First-principles data

formula & symmetry & case & functional & remark & result & expt. \\
\hline
Cu2In & I4/mmm, No. 139 & - & MACE-MPA-0 (machine-learned potential) & - & energy relative to the P63/mmc structure -53.83 meV/atom & - \\
Hf2PtNiSi4 & Pm, No. 6 & -1.5% (001) biaxial strain & PET-OMat-S (machine-learned potential) & - & volume 14.9 Å³/atom & - \\
MgCdZnSe3 & P6_3mc, No. 186 & at a pressure of 6 GPa & TASK & - & mean electron mass 0.19 m_e & - \\
IrCo2NiSi4 & Pmmm, No. 47 & - & r²SCAN & - & lattice constant a 3.201 Å; lattice constant b 3.783 Å; lattice constant c 7.468 Å; density 8.834 g/cm³; mean distance to the nearest neighbour 2.427 Å & - \\
Li3NbO8 & I-42m, No. 121 & - & evGW@r2SCAN & - & calculated smallest direct gap 6.876 eV & - \\
GdMn2Si2 & I4/mmm & +1.6% biaxial strain in the (001) plane & r²SCAN & - & density of states within about 0.2 eV of the Fermi level 0.714 states/eV per atom; spin polarisation near the Fermi level -18.55 %; largest spin moment on one atom 6.777 μB; energy relative to the unstrained cell 6.428 meV/atom; mean in-plane stress, positive in tension 3.671 GPa & - \\
FrCsAu6Se4 & C2/m, No. 12 & +2.4% (010) biaxial strain, out-of-plane dimension fixed & HSE06 & - & calculated band gap 3.08 eV & - \\
C14H10N2 & P2_1/c, No. 14 & at a pressure of 1 GPa & r2SCAN+D3(BJ) & - & lowest optical phonon at the zone centre (negative if imaginary) 62.40 cm⁻¹ & - \\
Ti4Mo & I4/m, No. 87 & uniaxially strained by +0.5% along [100] & PET-OMat-S (machine-learned potential) & - & energy relative to the unstrained cell 0.105 meV/atom; uniaxial stress, positive in tension 0.416 GPa & - \\
RhTi4Al5 & P4/mmm & - & BEEF-vdW & - & lowest optical phonon at the zone centre (negative if imaginary) 76.98 cm⁻¹ & - \\
MgPt4PdSb & P4/mmm, No. 123 & - & PBEsol & - & calculated band gap 0.00 eV & - \\
Pb2SnTiO6 & Fm-3m, No. 225 & +0.75% (001) biaxial strain & PBEsol & - & hole mass (harmonic mean over directions) 0.503 m_e; energy relative to the unstrained cell 1.233 meV/atom; mean in-plane stress, positive in tension 2.323 GPa & - \\
SiCl2F3I & Cmce, No. 64 & at a pressure of 0.5 GPa & HSE06+D3 & doubtful: it relaxed to a cell whose proportions differ from the given one's by over 8% & calculated band gap 3.65 eV & - \\
BaAlTe2F & P4/mmm, No. 123 & - & LDA & - & volume 24.8 Å³/atom & - \\
Cr3Re4 & I4/mmm, No. 139 & under +1.5% shear between [100] and [001] & r²SCAN & - & density of states within about 0.2 eV of the Fermi level 0.964 states/eV per atom; energy relative to the unstrained cell 1.366 meV/atom; shear stress 2.215 GPa & - \\
Ca4AsS2Cl & I4/mmm, No. 139 & - & HSE06 & - & calculated smallest direct gap 2.296 eV; shear modulus (Hill average) 34.52 GPa; Young's modulus (Hill average) 84.03 GPa; elastic constant C11 118.0 GPa; elastic constant C12 21.29 GPa; elastic constant C13 20.44 GPa & - \\
hafnium molybdate & P-3m1, No. 164 & - & HSE06+D3 & doubtful: two programs disagree under rVV10 & lattice constant c 6.120 Å & - \\
TiVO4 & I4_1md, No. 109 & - & PBEsol & - & net moment 0.17 μB/atom & - \\
HfNF & R-3m, No. 166 & - & PBEsol & doubtful: two programs disagree under PBEsol & mean electron mass 1.00 m_e & - \\
Fe2OTeCl2 & Pmmn, No. 59 & at a pressure of 1 GPa & v2-sregTM & - & net moment 1.22 μB/atom & - \\
ZrSi3 & Pm-3m, No. 221 & - & r²SCAN & - & density of states within about 0.4 eV of the Fermi level 0.464 states/eV per atom; shear modulus (Hill average) 46.76 GPa; Young's modulus (Hill average) 123.6 GPa; elastic constant C11 163.3 GPa; elastic constant C12 91.84 GPa; elastic constant C13 97.59 GPa & - \\
YGaPbSi & P4/mmm, No. 123 & - & HISS+SOC & doubtful: the k-mesh, or the interpolation on it, may be too coarse & density of states within about 0.2 eV of the Fermi level 0.336 states/eV per atom & - \\
Pu3Cd & P4mm, No. 99 & - & PBEsol & - & volume 21.4 Å³/atom & - \\
BaLaTi2N5 & P4/mmm & - & WC & - & density of states within about 0.2 eV of the Fermi level 0.609 states/eV per atom & - \\
HfTa2S2Se4 & P3m1, No. 156 & +1.5% (0001) biaxial strain & r2SCAN+D3(BJ) & - & volume 23.4 Å³/atom & - \\
caesium manganese bromide & P6_3/mmc, No. 194 & -1% (0001) biaxial strain & HSE06 & not the ground state & mean electron mass 1.07 m_e & - \\
Rb2MgGeS4 & I-42m & - & PET-MAD-S 1.6 (machine-learned potential) & - & elastic constant C44 11.21 GPa; Poisson's ratio (Hill average) 0.261; longitudinal speed of sound in a polycrystal 3.894 km/s; transverse speed of sound in a polycrystal 2.216 km/s; elastic Debye temperature 247.3 K & - \\
Nb2MoTe6 & C2/m, No. 12 & -1% (100) biaxial strain & r2SCAN+D3(BJ) & - & lattice constant a 17.62 Å; lattice constant b 3.598 Å; lattice constant c 7.997 Å; density 7.355 g/cm³; mean distance to the nearest neighbour 2.719 Å; shortest distance from Nb to its first shell of neighbours 2.648 Å & - \\
indium monoantimonide & Cmcm, No. 63 & at a pressure of 2 GPa & HSE06 & - & calculated band gap 0.00 eV & InSb (ZnS type, F-43m) at ambient pressure: band gap 0.17 eV (298 K) \\
CH3N3O2Se & P-1, No. 2 & - & r2SCAN+D3(BJ) & - & volume 11.6 Å³/atom & - \\
Zr2Ni2Cu & C2/c, No. 15 & - & HSE06 & - & energy of formation -0.29 eV/atom & - \\
CaFeOTe & P2_1/m, No. 11 & -2% (001) biaxial strain & PET-OMat-S (machine-learned potential) & - & energy relative to the unstrained cell 7.979 meV/atom; mean in-plane stress, positive in tension -2.944 GPa & - \\